Computed values

We ran DFT (PBEsol) on substitutional Co (Co_Au) in Au (gold) (dopant: Co, 3.7%) and found that its near-Fermi-level density of states (DOS, window half-width ≈ 0.4 eV) is 0.394 states/eV per atom, its spin polarization ratio near the Fermi energy is -34.42 %, its net magnetic moment of the simulation cell (spin only) is 1.168 μB and its maximum site-projected spin moment is 1.654 μB.
We ran PBE0@PBE on KRbAl2Ge2O8 [P3] and found that its calculated largest gap near EF is 6.320 eV and its calculated occupied-unoccupied gap is 6.320 eV.